Simulation summary

Calculations on an O atom (bonded to 3 In and 1 Zn at 1.89 to 2.27 Å) in amorphous InGaZnO4 (sample 8, generated by quenching, no defect introduced) with HSE06 on r2SCAN geometries (remark: such values missed their lab check; a learned potential made the glass) yield a nuclear quadrupole coupling constant C_Q of ¹⁷O of 2.20 MHz.
Calculations on a freestanding (0001) thin film (t = 0.43 nm) of hexagonal Ru (ruthenium metal) (P63/mmc) (2-layer slab at 300 K, current in the [1-100] direction) with PBEsol + non-self-consistent spin-orbit coupling on rescaled r2SCAN geometries (remark: not checked against measurements) yield a width-normalised Sharvin conductance GSh/W of 8.46 G₀/nm, a ballistic conductance per unit area of 1.55 ×10¹⁵ S/m², a conductance per unit cross section relative to bulk in the ballistic limit of 1.10 and a conductivity relative to bulk at the same constant relaxation time of 0.794.
Calculations on the reaction F(g) → F(surface) on initially bare Mo(100), after adsorbing 5.1 F per nm² (0.79 nm² cell) with r2SCAN+rVV10 (remark: this method missed its lab check; r2SCAN+rVV10's magnetism here may be an artefact) yield a mean reaction energy between zero coverage and this coverage of -5.45 eV.
With r2SCAN ΔSCF on r2SCAN+rVV10 geometries, we obtain for an S atom (in a molecule with no bond to the surface; bonded to 3 O and C) of intact adsorbed MeSO3H on am-SiO2 with a surface concentration of 4.1 Si-CH3 moieties per nm² (adsorbed at a surface density of 0.69 × 10¹⁴ per cm²) (remark: its lab check passed, but had no case like this; one small patch, and a learned potential made the glass) a S 2p3/2 binding energy (referenced to the vacuum level of the adsorbate-free surface, calibrated to one measured line) of 173.26 eV.